First-principles data

Si(SiH3)F2–SiH3 in aqueous solution, before any attack on the bond shown by the dash / B3LYP-D4/C-PCM / distance between the central Si and the leaving Si 2.356 angstrom
the first intermediate in the aqueous cleavage of the Si-Si bond of SiH2(SiH3)-SiH3 (a cluster model of silicon) by F⁻ with NH4⁺, 3 further explicit waters, etchant at 1 mol/L, its parts already together, associative path; at this point: adduct / B3LYP-D4/C-PCM / distance between the central Si and the leaving Si 2.464 angstrom / internuclear separation R(Si–F) of the new bond 1.899 angstrom / angle subtended at the central atom by the added group and the leaving group 177 degrees
the first transition state in the aqueous cleavage of the Si-Si bond of Si(OH)3-SiH3 (a cluster model of silicon) by OH⁻, no further explicit waters, etchant at 1 mol/L, associative path; at this point: Si-O forms / B3LYP-D4/C-PCM / distance between the central Si and the leaving Si 2.330 angstrom / unsigned wavenumber of the imaginary mode 144 cm^-1 / Si···O distance for the bond being formed 2.455 angstrom / entering group–reaction centre–leaving group angle 81 degrees
the first intermediate in the aqueous cleavage of the Si-Si bond of Si(OH)3-SiH3 (a cluster model of silicon) by F⁻, 2 further explicit waters, etchant at 1 mol/L, associative path; at this point: adduct / B3LYP-D4/C-PCM / distance between the central Si and the leaving Si 2.354 angstrom / internuclear separation R(Si–F) of the new bond 1.797 angstrom / angle subtended at the central atom by the added group and the leaving group 85 degrees